Task: estimate the PBE result for TaNbP2 (space group Imm2) (+4.5% shear strain between [010] and [100]).
Answer: ΔE vs. the undeformed cell 19.14 meV per atom and shear stress σ_s 8.512 GPa

Task: estimate the PET-OMAD-S (machine-learned potential) result for HfZrNbN3 (space group P-3m1) (uniaxial strain ∥ [11-20]: +2%, transverse dimensions constant).
Answer: ΔE vs. the undeformed cell 5.617 meV per atom and applied uniaxial stress (σ > 0 for tension) 7.873 GPa